According to r²SCAN+rVV10//rev-vdW-DF2, conversion of the ring substituent C(CH3)2 to C(CH2)(CH3) in adsorbed cyclo[C(C(CH3)2)CHCHC(CH3)CHCH] by O*, with formation of OH*, on Ru(0001) (remark: not checked against measurements) has a reaction energy (each species adsorbed separately) of 0.23 eV.